Simulation summary

Crystal	Functional	Remark	log10 of the desorption rate constant in s⁻¹ at 200 °C	log10 of the desorption rate constant in s⁻¹ at 300 °C	log10 of the desorption rate constant in s⁻¹ at 400 °C
Mo(321) with adsorbed N₂H₄	detailed balance with unit sticking on optB88-vdW//rev-vdW-DF2	the same calculation in rev-vdW-DF2 missed its lab check on binding energies	-2.1	1.1	3.4